First-principles data

We ran r²SCAN on cubic LiCa2Al (space group Fm-3m, #225) and found that its phonon-limited resistivity at 300 K along the best direction in r2SCAN, with any correction for spin-orbit coupling is 55.59 μΩ cm and its product of density and phonon-limited resistivity at 300 K is 95.5 μΩ cm g/cm³.
When Co2Si-type dinickel germanide (spin-orbit: if heavy) is calculated with r²SCAN, the phonon-limited resistivity at 300 K along the best direction in r2SCAN, with any correction for spin-orbit coupling is 20.73 μΩ cm, the ratio of the highest to the lowest resistivity by direction in r2SCAN, with any correction for spin-orbit coupling is 1.18, the phonon-limited resistivity at 77 K by Ziman's formula in r2SCAN, with any correction for spin-orbit coupling is 3.70 μΩ cm, the rise of the phonon-limited resistivity with temperature at 300 K in r2SCAN, with any correction for spin-orbit coupling is 0.359 % per K, the Drude lifetime of the electrons at 300 K is 12.8 fs and the plasma energy in r2SCAN is 4.17 eV.
We ran r²SCAN on tetragonal ScTiN2 (space group I41/amd, #141) (spin-orbit: if heavy) and found that its phonon-limited resistivity at 300 K along the best direction in r2SCAN, with any correction for spin-orbit coupling is 21.47 μΩ cm, its ratio of the highest to the lowest resistivity by direction in r2SCAN, with any correction for spin-orbit coupling is 1.29, its phonon-limited resistivity at 77 K by Ziman's formula in r2SCAN, with any correction for spin-orbit coupling is 1.57 μΩ cm, its rise of the phonon-limited resistivity with temperature at 300 K is 0.453 % per K, its Drude lifetime of the electrons at 300 K in r2SCAN, with any correction for spin-orbit coupling is 7.0 fs and its plasma energy in r2SCAN, with any correction for spin-orbit coupling is 5.48 eV.
We ran r²SCAN on hexagonal RhAl3 (space group P63/mmc, #194) and found that its phonon-limited resistivity at 300 K along the best direction in r2SCAN, with any correction for spin-orbit coupling is 14.07 μΩ cm.